* SiC [Imm2], neutral C vacancy (site 3 of 3), 30-atom cell, Si-rich: DFT-PBEsol (remark: doubtful: it includes the strain energy of another functional's geometry) ΔEf 0.03 eV
* Ni2GeSi [P21/m], (010) surface, 6.8 Å film: DFT-PBE WF 4.61 eV
* ordered PbS0.5Se0.5, two-dimensional (2D) nanosheet: WC calculated electronic band gap 1.25 eV
* antifluorite lithium selenide, I atom occupying a Se lattice site, 1 in 16: DFT-PBE substitution energy 2.29 eV